First-principles data

Task: estimate the PBEsol ΔSCF on r2SCAN+rVV10 geometries result for a surface Hf atom (bonded to 6 O, and to N of the adsorbate; 1.4 Å below the adsorbate-free surface's top heavy atom) beside intact adsorbed Hf(NMe2)4 on a-HfO2 functionalized with OH at 6.7 groups/nm² (areal coverage of 0.84 per square nanometer) (remark: its lab check passed, but had no case like this; one small patch, and a learned potential made the glass; at best metastable, as a reacted form is lower; a bond of the surface opens; less sure for a transition metal in a compound).
Answer: XPS chemical shift of Hf 4f7/2 from the substrate component 0.48 eV